1. BaSrO₄ [P1̄, #2], 2 + 2 superlattice: PBEsol (remark: doubtful: two programs disagree under PBEsol) theoretical band gap 2.5 eV
2. LaLuK2F8 [P4/mmm], 1 + 1 superlattice: r2SCAN V/N 16 Å3/atom
3. Ti₂RuIr [Fm3̄m, #225]: r2SCAN formation energy per atom -0.9 eV atom⁻¹
4. Ga2B2N3Sb [R3m]: r²SCAN+rVV10 formation energy per atom -0.4 eV atom⁻¹